Computed values

SrCo2In2 (I4/mmm, no. 139) / DFT-HSE06 / formation enthalpy: 0.33 eV/atom
zinc-blende cadmium oxide / revTPSS / formation enthalpy: -0.92 eV/atom; vs expt.: CdO (monteponite, Fm-3m): formation enthalpy -258.2 kJ/mol